[r2SCAN ΔSCF] amorphous In-Ga-Zn oxide (In:Ga:Zn = 2:1:2), O atom (of a hydroxyl; neighbours Zn at 1.95 Å (which has 4 O), Zn at 1.99 Å (4 O), Zn at 2.10 Å (4 O); H at 1.023 and 2.28 Å; 1.02 Å from the defect) at two interstitial H from a split H2 (charge 0; as one H on metal and a hydroxyl; the metals nearest to either H are In at 1.9 Å, Zn at 2.4 Å, Zn at 2.4 Å, Zn at 2.5 Å and Zn at 2.5 Å) (remark: a learned potential made the glass): core-level O 1s binding-energy shift (relative to its element's mean in the defect-free film) = 1.37 eV
[r²SCAN] Ta2N [P-3m1], free-standing 0.47 nm diameter [2-1-10] nanowire, 4 atoms per repeat, as Ta2N2, 300 K, current along the wire (remark: not checked against measurements; magnetic here, unlike the bulk, perhaps spuriously; gapped, so only thermal carriers conduct and the value is very unsure): ballistic conductance = 0.0465 G₀, ballistic conductance per cross-sectional area = 0.0207 ×10¹⁵ S/m², ratio to the bulk's ballistic conductance per area = 0.0295, ratio to the bulk's conductivity (at the same constant relaxation time) = 0.0091